{"formula": "W3MnB4", "sg": "Pmm2", "xc": "DFT (r2SCAN)", "mean Bader charge (W) [e]": 0.81, "mean Bader charge (Mn) [e]": 0.75, "mean Bader charge (B) [e]": -0.80}
{"formula": "hexagonal Sc3RhIr2Sn3", "sg": "P-62m", "xc": "DFT (r2SCAN)", "mean Bader charge (Sc) [e]": 1.61, "mean Bader charge (Rh) [e]": -1.22, "mean Bader charge (Ir) [e]": -1.83, "mean Bader charge (Sn) [e]": 0.02}